Task: estimate the r2SCAN meta-GGA result for iron in an interstitial position (Fe$_{i}$) in beta-silicon nitride (in the energetically most favorable arrangement on its migration route) (remark: not checked against measurements).
Answer: relaxation volume (charge +1, Fermi level at the valence band top) 1.8 Å³ and relaxation volume (charge +1, Fermi level at the conduction band bottom) 4.1 Å³

Task: estimate the r²SCAN+rVV10 result for the reaction [C2H2N3]* + Hf(NMe2)4 → NMe2* + [C2H2N3]Hf(NMe2)3* (Hf(NMe2)4 = tetrakis(dimethylamido)hafnium) at a full inhibitor layer of 1,2,4-triazole (bound by triazole + OH* → C2H2N3* + H2O; 4.2 per nm²), less one molecule per cell, on a-HfO$_{2}$ (6.7 OH/nm²) (1.19 nm² supercell) (remark: not checked against measurements; from a constrained structure, not a true saddle; one patch of a glass that a learned potential made).
Answer: transition-state energy (relative to the separated reactants) -0.03 eV and activation barrier (from the adsorbed state) 1.20 eV

Task: estimate the r²SCAN+rVV10 result for Ga-substituted AlN in the rocksalt structure (Ga cation-site fraction 83.3%) (zero stress, one Ga$_{40}$Al$_{8}$N$_{48}$ special quasirandom structure (SQS)).
Answer: lattice constant a 4.183 Å

Q: What does optB86b-vdW on r²SCAN geometries give for copper diffusion by exchange with a vacancy in TiN (titanium nitride) (Fm$\bar{3}$m, cubic) (substitutional on the Ti site, paired with V_Ti) (remark: not checked against measurements; activation energies built on it missed their lab check)?
A: The migration barrier (in all three dimensions) is 2.94 eV and the top of the highest hop in which the guest moves (above the lowest guest-vacancy pair) is 0.29 eV.